Simulation summary

low-density amorphous InGaZnO₄ (5.53 g/cm³), O atom (bonded to 2 In and 1 Zn; to 3 In and 1 Zn without the defect; 2.39 Å from the defect) at an O vacancy holding one H (charge -1; as H on metal; the missing O was bonded to 3 In and 1 Ga; nearest metals Ga at 2.0 Å, In at 2.2 Å, In at 2.3 Å, In at 2.7 Å and In at 3.0 Å) / HSE06 on r²SCAN geometries (remark: such values missed their lab check; a learned potential made the glass; metals trap two of the electrons, and in HSE06 such forms are almost never as stable as charge +1) / oxygen-17 quadrupolar coupling C_Q: 3.40 MHz